When Y<sub>3</sub>Fe<sub>4</sub>Ga<sub>4</sub>(001) in No. 217 (10.9 Å thick) is calculated with PBEsol (remark: doubtful), the mean distance to the nearest neighbour is 2.487 Å, the distance between the film's outermost nuclei is 9.993 Å and the shortest distance between two atoms is 2.194 Å.
We ran r2SCAN on Cs<sub>3</sub>PtO<sub>4</sub>(100) in No. 139 (13.5 Å thick) and found that its mean distance to the nearest neighbour is 2.282 Å, its distance between the film's outermost nuclei is 12.38 Å and its shortest distance between two atoms is 1.842 Å.
We ran HSE06 on CaO<sub>2</sub>(010) in No. 33 (7.2 Å thick) and found that its mean distance to the nearest neighbour is 1.734 Å, its distance between the film's outermost nuclei is 5.625 Å and its shortest distance between two atoms is 1.453 Å.
When Zr<sub>4</sub>RuAlC<sub>2</sub>(11-20) in No. 187 (8.1 Å thick) is calculated with r2SCAN, the mean distance to the nearest neighbour is 2.309 Å, the distance between the film's outermost nuclei is 6.617 Å and the shortest distance between two atoms is 2.150 Å.